{"formula": "Si(100)-(2×1), with one F on each dimer atom", "case": "etch step (*Si)2(*SiF)Si• + CH2F2(g) → (*Si)2(*SiF)SiF + CH2F(g) (the dangling bond taking F from CH2F2), 1.18 nm² cell", "xc": "rev-vdW-DF2//r2SCAN+rVV10", "remark": "not checked against measurements", "energy change on adsorption of the intact reactant (negative if bound) [eV]": -0.39, "reaction energy from separated reactants to separated products [eV]": -0.38, "ΔE_rxn from isolated reactants to adsorbed products (before desorption) [eV]": -0.71, "energy required to desorb the volatile reaction product [eV]": 0.33}